compound, case, functional, remark, result
6-atom ruthenium cluster on an unsupported MoS2 monolayer with one out of 16 upper-layer S atoms missing, most stable flat-lying geometry, r2SCAN+rVV10, the flat form isn't level, "minimum Ru-Ru interatomic distance in the cluster 2.29 Å; d_min(S_surf) 2.20 Å; net Bader charge of the cluster 0.85 e; sum of the Hirshfeld spin moments of the cluster atoms 1.9 Bohr magnetons; cluster–support adhesion energy, E_adh (gas-phase cluster fixed in the adsorbed geometry as reference, positive for binding) 8.26 eV"
"a 2-atom Ru cluster on θ-TaN(0001), with a full layer of NH in the places of the next N", lowest flat-lying form, DFT (PBEsol), an idealized termination; the flat form isn't level, "minimum Ru-Ru interatomic distance in the cluster 2.17 Å; d_min(N_surf) 1.93 Å; net Bader charge of the cluster 0.52 e; sum of the Hirshfeld spin moments of the cluster atoms 0.0 Bohr magnetons; cluster–support adhesion energy, E_adh (gas-phase cluster fixed in the adsorbed geometry as reference, positive for binding) 2.94 eV"